First-principles data

trigonal TiNi in P31m
functional: LDA
net magnetization: 0.00 μB/atom